{"compound": "Ca1 Fe1 Ge1 O5", "space_group": "C2/c, #15", "method": "DFT (r2SCAN)", "calculated band gap E_g [eV]": 0.2}